DFT results

* GeHfSiN4 in No. 11: PBEsol (remark: doubtful: the cell and its end members may not have kept one structure) energy of mixing from GeSi2N4 and GeHf2N4 in the P21/m structure 55.32 meV/atom
* Ge2Hf3SiN8 in No. 6: LAK (remark: doubtful: it includes the strain energy of another functional's geometry) energy of mixing from GeSi2N4 and GeHf2N4 in the P21/m structure 75.6 meV/atom